DFT results

DFT-PBEsol run on CaMgPd (P-62m) finished: intrinsic (phonon-limited) resistivity along the easy transport direction at 300 K = 8.54 μΩ-cm, ρ_max/ρ_min over crystal directions = 1.10, phonon contribution to the electrical resistivity at 77 K (Ziman formula) = 1.49 μΩ-cm, phonon-limited temperature coefficient of resistivity α (300 K) = 0.36 % per K, electron momentum relaxation time at 300 K (Drude model) = 29.9 fs, PBEsol plasma energy = 4.31 eV
DFT-r2SCAN run on Li5K5Sb2 (P-3m1) finished: intrinsic (phonon-limited) resistivity along the easy transport direction at 300 K = 8.49 μΩ-cm, ρ_max/ρ_min over crystal directions = 17.53, r2SCAN electron-phonon resistivity at 77 K in the Ziman approximation = 2.73 μΩ-cm, r2SCAN relative temperature coefficient of the electron-phonon resistivity, d(ln ρ)/dT, at 300 K = 0.344 % per K, r2SCAN Drude scattering time τ at 300 K = 53.4 fs, plasma energy ħω_p (r2SCAN) = 2.72 eV
DFT-PBEsol run on BiCdNi3S2 (R-3m) finished: intrinsic (phonon-limited) resistivity along the easy transport direction at 300 K = 17.66 μΩ-cm, ρ_max/ρ_min over crystal directions = 8.49, phonon contribution to the electrical resistivity at 77 K (Ziman formula) = 4.32 μΩ-cm, phonon-limited temperature coefficient of resistivity α (300 K) = 0.36 % per K, electron momentum relaxation time at 300 K (Drude model) = 16.1 fs, PBEsol plasma energy = 3.48 eV
DFT-r2SCAN run on PdLaSiH (P4/nmm) finished: intrinsic (phonon-limited) resistivity along the easy transport direction at 300 K = 27.11 μΩ-cm
DFT-PBEsol run on B2 YRh (Pm-3m) finished: intrinsic (phonon-limited) resistivity along the easy transport direction at 300 K = 7.07 μΩ-cm, ρ_max/ρ_min over crystal directions = 1.00, phonon contribution to the electrical resistivity at 77 K (Ziman formula) = 1.36 μΩ-cm, phonon-limited temperature coefficient of resistivity α (300 K) = 0.349 % per K, electron momentum relaxation time at 300 K (Drude model) = 35.9 fs, PBEsol plasma energy = 4.39 eV
DFT-PBEsol run on BiRuZr (F-43m) finished: intrinsic (phonon-limited) resistivity along the easy transport direction at 300 K = 55.25 μΩ-cm, ρ_max/ρ_min over crystal directions = 1.00, phonon contribution to the electrical resistivity at 77 K (Ziman formula) = 9.88 μΩ-cm, phonon-limited temperature coefficient of resistivity α (300 K) = 0.35 % per K, electron momentum relaxation time at 300 K (Drude model) = 5.2 fs, PBEsol plasma energy = 4.11 eV
DFT-PBEsol run on RhCuH2 (R-3m) finished: intrinsic (phonon-limited) resistivity along the easy transport direction at 300 K = 12.79 μΩ-cm, ρ_max/ρ_min over crystal directions = 1.01, phonon contribution to the electrical resistivity at 77 K (Ziman formula) = 1.69 μΩ-cm, phonon-limited temperature coefficient of resistivity α (300 K) = 0.49 % per K, electron momentum relaxation time at 300 K (Drude model) = 11.5 fs, PBEsol plasma energy = 5.77 eV
DFT-PBEsol run on ZnCdPt2 (P4/mmm) finished: intrinsic (phonon-limited) resistivity along the easy transport direction at 300 K = 2.58 μΩ-cm, ρ_max/ρ_min over crystal directions = 1.46, phonon contribution to the electrical resistivity at 77 K (Ziman formula) = 0.64 μΩ-cm, phonon-limited temperature coefficient of resistivity α (300 K) = 0.35 % per K, electron momentum relaxation time at 300 K (Drude model) = 30.1 fs, PBEsol plasma energy = 7.05 eV
DFT-r2SCAN run on Li2PdPt (P-6m2) finished: intrinsic (phonon-limited) resistivity along the easy transport direction at 300 K = 2.96 μΩ-cm, ρ_max/ρ_min over crystal directions = 3.95, r2SCAN electron-phonon resistivity at 77 K in the Ziman approximation = 0.65 μΩ-cm, r2SCAN relative temperature coefficient of the electron-phonon resistivity, d(ln ρ)/dT, at 300 K = 0.36 % per K, r2SCAN Drude scattering time τ at 300 K = 28.5 fs, plasma energy ħω_p (r2SCAN) = 6.60 eV
DFT-PBEsol run on Be2KP2 (I4/mmm) finished: intrinsic (phonon-limited) resistivity along the easy transport direction at 300 K = 21.46 μΩ-cm, ρ_max/ρ_min over crystal directions = 311.30, phonon contribution to the electrical resistivity at 77 K (Ziman formula) = 5.14 μΩ-cm, phonon-limited temperature coefficient of resistivity α (300 K) = 0.39 % per K, electron momentum relaxation time at 300 K (Drude model) = 7.1 fs, PBEsol plasma energy = 4.62 eV
DFT-r2SCAN run on Zr3KC2O2 (R-3m) finished: intrinsic (phonon-limited) resistivity along the easy transport direction at 300 K = 13.96 μΩ-cm, ρ_max/ρ_min over crystal directions = 180.95, r2SCAN electron-phonon resistivity at 77 K in the Ziman approximation = 1.26 μΩ-cm, r2SCAN relative temperature coefficient of the electron-phonon resistivity, d(ln ρ)/dT, at 300 K = 0.482 % per K, r2SCAN Drude scattering time τ at 300 K = 16.4 fs, plasma energy ħω_p (r2SCAN) = 3.78 eV
DFT-PBEsol run on RuWTa2 (Fm-3m) finished: intrinsic (phonon-limited) resistivity along the easy transport direction at 300 K = 8.68 μΩ-cm, ρ_max/ρ_min over crystal directions = 1.00, phonon contribution to the electrical resistivity at 77 K (Ziman formula) = 1.20 μΩ-cm, phonon-limited temperature coefficient of resistivity α (300 K) = 0.37 % per K, electron momentum relaxation time at 300 K (Drude model) = 35.5 fs, PBEsol plasma energy = 3.98 eV